crystal; symmetry; system; functional; remark; result; measured
ScGe2SbSe5; P3m1; -; GLLB-SC; doubtful; effective mass of electrons 0.59 mₑ; -
ordered WSe1.5Te0.5; P3m1, trigonal; P3m1 ordered phase, 6% dissimilar pairs; PBE+D3(BJ); -; volume per atom 21 Å3/atom; -
yttrium ruthenium silicide (YRu2Si2); I4/mmm, tetragonal; -; DFT (PBEsol); without LO-TO splitting; top zone-centre optical mode 403 cm⁻¹; -
Bi2 Ge1 S1 Te3; -; 2D sheet, +3% in-plane uniaxial strain perpendicular to the shortest lattice vector; LAK; doubtful; E_vac − E_CBM 4.9 eV; -
calcium cadmium fluoride (CaCdF4); R-3m, rhombohedral; with the lattice vectors of PbCdF4; DFT (PBE); -; calculated Eg^dir 4.032 eV; -
chromium nitride (CrN); I4/mmm, tetragonal; -; DFT (PBEsol); -; maximum local spin moment 2.167 Bohr magnetons; CrN (phase not stated): ordered moment = 2.36 μB (for Cr, 4.2 K, low-temperature distorted phase, neutron diffraction)
lead indium zirconium oxide (PbIn2ZrO6); R32, rhombohedral; under an applied pressure of 3 GPa; HSE06@PBE; -; calculated band gap 3.3 eV; -
Hg3 O1 Te5 Zn3; P3m1, trigonal; -; r2SCAN meta-GGA; -; volume per atom 29 Å3/atom; -